Computed values

r2SCAN+rVV10//rev-vdW-DF2 predicts that the reaction Ru(acac)2(CO)2* → Ru(acac)2(CO)* + CO* on Ru(10-15) precovered with 5.9 CO per nm² (1.69 nm² cell, acac: acetylacetonate) (remark: the same calculation in rev-vdW-DF2 missed its lab check on clean surfaces' barriers; any barrier to entering the layer is left out) has a transition-state energy relative to the gas-phase reactant of -3.79 eV.
DFT (r2SCAN) predicts that Y-substituted InP (F-43m, 1.56% Y occupancy on the In site, 3.1×10²⁰ cm⁻³) (periodic array of neutral dopants, at the undoped r2SCAN+rVV10 lattice, site symmetry -43m) (remark: not checked against measurements) has a mean NN distance d_NN of Y of 2.673 Å, an off-centre displacement of yttrium of 0.00 Å and an average bond length of the replaced host atom before doping of 2.549 Å.